- Ir (space group Fm-3m), free-standing 1.78 nm thick (111) film, 8 atomic layers, with 7.8 H atoms/nm² adsorbed in an ordered layer on the top face: PBEsol on rescaled r2SCAN geometries (remark: not checked against measurements) adsorption energy per H atom relative to ½ H$_2$ (negative = bound, no ZPE) -0.60 eV
- Ru (space group P6$_3$/mmc), free-standing 1.71 nm thick (0001) film, 8 atomic planes, ordered array of 7.9 H adatoms per nm² on the upper surface: RPBE on rescaled r2SCAN geometries (remark: not checked against measurements) adsorption energy per H atom relative to ½ H$_2$ (negative = bound, no ZPE) -0.47 eV
- Mo1 Si2 (space group I4/mmm), free-standing 0.59 nm thick (101) film, 6-atomic-layer slab, Si-terminated on both sides, unrelaxed spacing of 0.99 Å to the subsurface Mo layer, ordered H adlayer of 7.4 atoms/nm² on the top surface: PBEsol on rescaled r2SCAN geometries (remark: not checked against measurements) adsorption energy per H atom relative to ½ H$_2$ (negative = bound, no ZPE) -0.66 eV
- NbAs (space group I41md), free-standing 0.59 nm thick (001) film, 4 atomic layers, unlike faces with the top one Nb-terminated, with 8.3 H atoms/nm² adsorbed in an ordered layer on the top face: r²SCAN (remark: not checked against measurements; magnetic here, unlike the bulk, perhaps spuriously) adsorption energy per H atom relative to ½ H$_2$ (negative = bound, no ZPE) -0.71 eV
- Al2 Cu1 (space group I4/mcm), free-standing 1.84 nm thick (110) film, 17-layer slab, Al-terminated on both sides, outermost Al–Al interlayer spacing 1.35 Å before relaxation, ordered H adlayer on the top surface at 4.9 atoms/nm²: RPBE on rescaled r2SCAN geometries (remark: not checked against measurements) adsorption energy per H atom relative to ½ H$_2$ (negative = bound, no ZPE) -0.21 eV
- Al3 Sc1 (space group Pm-3m), free-standing 0.61 nm thick (100) film, 3-atomic-layer slab, Al termination on both surfaces, ordered H overlayer adsorbed on the upper one at a coverage of 6 atoms/nm²: PBEsol on rescaled r2SCAN geometries (remark: not checked against measurements) adsorption energy per H atom relative to ½ H$_2$ (negative = bound, no ZPE) -0.20 eV
- Rh (space group Fm-3m), free-standing 1.14 nm thick (100) film, 6 atomic planes, ordered array of 6.9 H adatoms per nm² on the upper surface: PBEsol on rescaled r2SCAN geometries (remark: not checked against measurements) adsorption energy per H atom relative to ½ H$_2$ (negative = bound, no ZPE) -0.70 eV
- Ni1 Si1 (space group Pnma), free-standing 0.84 nm thick (001) film, 12-atomic-layer slab, Si-terminated on both sides, unrelaxed spacing of 0.59 Å to the subsurface Ni layer, ordered H adlayer of 5.9 atoms/nm² on the top surface: PBEsol on rescaled r2SCAN geometries (remark: not checked against measurements) adsorption energy per H atom relative to ½ H$_2$ (negative = bound, no ZPE) -0.50 eV
- RhAl (space group Pm-3m), free-standing 0.63 nm thick (110) film, 3 atomic layers, with 8 H atoms/nm² adsorbed in an ordered layer on the top face: RPBE on rescaled r2SCAN geometries (remark: not checked against measurements) adsorption energy per H atom relative to ½ H$_2$ (negative = bound, no ZPE) -0.26 eV
- NiAl (space group Pm-3m), free-standing 0.74 nm thick (111) film, 9 atomic layers, both faces Al-terminated, with 7.1 H atoms/nm² adsorbed in an ordered layer on the top face: RPBE on rescaled r2SCAN geometries (remark: not checked against measurements) adsorption energy per H atom relative to ½ H$_2$ (negative = bound, no ZPE) -0.22 eV
- Co1 Si2 (space group Fm-3m), free-standing 1.23 nm thick (111) film, 12-atomic-layer slab, Si-terminated on both sides, unrelaxed spacing of 0.77 Å to the subsurface Co layer, ordered H adlayer of 8.2 atoms/nm² on the top surface: RPBE on rescaled r2SCAN geometries (remark: not checked against measurements) adsorption energy per H atom relative to ½ H$_2$ (negative = bound, no ZPE) -0.13 eV
- Al1 Co1 (space group Pm-3m), free-standing 0.8 nm thick (110) film, 4 atomic planes, ordered array of 8.9 H adatoms per nm² on the upper surface: RPBE on rescaled PBEsol geometries (remark: not checked against measurements) adsorption energy per H atom relative to ½ H$_2$ (negative = bound, no ZPE) -0.54 eV
- Si2 Ti1 (space group Fddd), free-standing 1.7 nm thick (001) film, 8-atomic-layer slab with an ordered overlayer of 5.1 H atoms per nm² adsorbed on its upper surface, axes chosen so that a < b < c: PBEsol on rescaled r2SCAN geometries (remark: not checked against measurements) adsorption energy per H atom relative to ½ H$_2$ (negative = bound, no ZPE) -0.24 eV
- Cu (space group Fm-3m), free-standing 3.1 nm thick (111) film, 15 atomic planes, ordered array of 9 H adatoms per nm² on the upper surface: PBEsol on rescaled r2SCAN geometries (remark: not checked against measurements) adsorption energy per H atom relative to ½ H$_2$ (negative = bound, no ZPE) -0.38 eV